Q: What does mBJ give for Ba₂BiScO₆ [Fm3̄m, #225]?
A: The calculated Tran–Blaha modified Becke–Johnson (TB-mBJ) electronic band gap is 2.84 eV.